## β-Ga2O3 [C2/m], Pt on Ga's site, charge 0, spin 1/2, on the Ga site with 6 O at a mean 2.00 Å, about C1 symmetry, nucleus: Ga with 6 O at 1.89 to 2.11 Å, 3.1 Å from the atom with the most spin
DD-PBE0 on HSE06 geometries results
remark: the isotropic part lacks core polarization
isotropic hf interaction constant a of ⁶⁹Ga: -22.8 MHz
Ga-69 dipolar hyperfine constant A_dip (A∥ = A_iso + 2A_dip): 0.59 MHz

## α-gallium(III) nitride, Fe–Li defect pair (Fe(Ga)–Li(Ga)), charge +1, spin 3, about Cs symmetry, nucleus: Ga with 4 N at 1.93 to 1.95 Å, 5.57 Å from the atom with the most spin, mean of 2 alike
PBEsol on HSE06 geometries results
remark: may be spin-contaminated; not a gapped ground state in this method; the isotropic part lacks core polarization
isotropic hf interaction constant a of ⁶⁹Ga: -12.5 MHz
Ga-69 dipolar hyperfine constant A_dip (A∥ = A_iso + 2A_dip): 0.37 MHz

## zinc-blende gallium(III) arsenide [No. 216], Mn substituting for Ga (Mn(Ga)), charge -1, spin 5/2, about Td symmetry, nucleus: Ga with 4 As at 2.45 to 2.46 Å, 6.93 Å from the atom with the most spin, mean of 12 alike
PBEsol on HSE06 geometries results
remark: the isotropic part lacks core polarization
isotropic hf interaction constant a of ⁶⁹Ga: 0.83 MHz
Ga-69 dipolar hyperfine constant A_dip (A∥ = A_iso + 2A_dip): 0.04 MHz